Compound, System, Method, Remark, C_Q(¹⁷O) [MHz], Voronoi spin population of the atom [electrons]
alpha-quartz SiO2, "carbon at the oxygen position neighboring magnesium at the silicon position, charge 0, spin 1, about C1 symmetry, nucleus: O with 2 Si at 1.61 to 1.62 Å, 2.84 Å from the atom with the most spin", r2SCAN on HSE06 geometries, the ground state is unsure, -4.76, 0.042